Simulation summary

We ran r2SCAN+rVV10//rev-vdW-DF2 on the reaction AlH(CH3)2Cl* → Al(CH3)2Cl* + H* on Al/Co-terminated CoAl(110) (remark: the same calculation in rev-vdW-DF2 missed its lab check; the barrier may be too low, as DFT didn't follow the whole path; the slab's lower magnetic state isn't used) and found that its reaction barrier measured from the adsorbed reactant is 0.35 eV.
We ran PBEsol (partly with r2SCAN force constants) + T-matrix and Boltzmann transport on C-site I in 3C-carborundum (defects of charge +3 at 1 × 10²⁰ cm⁻³, no scattering by free electrons or holes) (remark: the same calculation in r2SCAN missed its lab check on dopants that give free carriers; the defect's scattering is probably a little low; from a small supercell, whose images affect the defect strongly) and found that its mean phonon-defect scattering rate τ⁻¹ at 2 THz from the force-constant perturbation VK alone is 0.14 ns⁻¹, its mean phonon-defect scattering rate τ⁻¹ at 3 THz from the force-constant perturbation VK alone is 0.82 ns⁻¹, its mean phonon-defect scattering rate τ⁻¹ at 4 THz from the force-constant perturbation VK alone is 3.3 ns⁻¹, its mean phonon-defect scattering rate τ⁻¹ at 6 THz from the force-constant perturbation VK alone is 79 ns⁻¹, its mean phonon-defect scattering rate τ⁻¹ at 8 THz from the force-constant perturbation VK alone is 170 ns⁻¹ and its mean phonon-defect scattering rate τ⁻¹ at 12 THz from the force-constant perturbation VK alone is 92 ns⁻¹.
We ran HSE06 on r2SCAN geometries on a Ga atom (neighbours O at 1.81, 1.81, 1.92 and 1.93 Å; nearest metal Zn at 2.85 Å; 3.94 Å from the defect) at an O vacancy (charge +1; the missing O was bonded to 2 Ga and 1 Zn; nearest metals Zn at 1.6 Å, Ga at 1.7 Å, Ga at 2.7 Å, Ga at 3.2 Å and Ga at 3.5 Å) in amorphous ternary oxide containing gallium and zinc in a mole ratio of 2 to 1 (remark: a learned potential made the glass; this form is never the stable one in HSE06) and found that its spin-up minus spin-down s-electron count in the atomic PAW sphere is 0.000 electrons, its p spin population ρp inside the atom's PAW sphere is -0.001 electrons and its local d spin magnetization in the PAW sphere is 0.001 electrons.
When one Ar atom in threefold-coordinated (sp²) amorphous BN (at the bottleneck of one cell, in a ring of 8 B and 8 N atoms, centered 2.03 Å from the nearest atom of the unperturbed glass, shortest contact Ar–B 2.45 Å) is calculated with rev-vdW-DF2 on r2SCAN+rVV10 geometries (remark: not checked against measurements; the glass is a bond-switching model), the gas permeation barrier, taken as the maximum insertion energy along the easiest path through the glass with respect to the free gas is 2.10 eV and the percolation barrier for diffusion through the glass, measured from the deepest site is 1.98 eV.
When the aqueous cleavage of the Si-N bond of Si(NH2)2(OH)-NHSiH3 (a cluster model of silicon nitride) by water (helped by H2SO4) (3 further explicit waters, etchant at 1 mol/L, its parts already together, associative path) is calculated with LC-ωPBE-D3(BJ)/SMD//B3LYP-D4 (remark: this method missed its lab check; the change with temperature is unreliable; probably overstates the barrier, as another protonated group would leave first; ωB97M-V's Si-N barriers are far below those from measured etch rates), the log₁₀(k_TST/s⁻¹) per bond (80 °C, [preassociated etchant] = 1 M) is 5.9 and the log₁₀(k_TST/s⁻¹) per bond (160 °C, [preassociated etchant] = 1 M) is 7.3.
We ran RPBE ΔSCF on r2SCAN+rVV10 geometries on an O atom (in CO; bonded to C) of reacted CoCp(CO)2 (split into C6H5CoO (on Ir) and CO (on Ir)) on O-covered Ir(111) (0.25 ML, fcc sites, 2×2) (θ = 0.98 nm⁻²) (remark: not checked against measurements; other products may be lower) and found that its core-level O 1s binding-energy shift (relative to O bonded to C in gaseous CoCp(CO)2, after adding the adsorbate-free surface's work function) is -1.20 eV.
When the reaction Si-N + NH3 → Si-NH2 + H-N of one molecule with one Si-N bond in Si₃₆N₂₂C₂₈H₅₄ model of a-SiCN:H at 39 at% H (cleavage of one typical 1.72 Å bond between the attacked Si (bonded to 2 N, 2 C) and N (bonded to 3 Si, at 113° and 121° to the cleaved bond)) is calculated with r2SCAN+rVV10 (remark: the glass is a bond-switching model), the calculated Γ-point band gap of the cell before the molecule is introduced is 3.94 eV and the calculated Γ–Γ gap of the periodic cell at the reactant-complex geometry is 3.89 eV.
We ran r2SCAN+rVV10 on wurtzite Al0.75Sc0.25N with Hf on 2.08% of the cation sites and C on 2.08% of the anion sites (stress-free, one quasi-random Al35Sc12HfCN47 cell) and found that its average Born dynamical charge of Al transverse to the c axis is 2.62 e, its average Born effective charge of Al along the c axis is 2.76 e, its average Born dynamical charge of Sc transverse to the c axis is 3.01 e, its average Born effective charge of Sc along the c axis is 3.29 e, its average Born dynamical charge of Hf transverse to the c axis is 3.02 e and its average Born effective charge of Hf along the c axis is 3.55 e.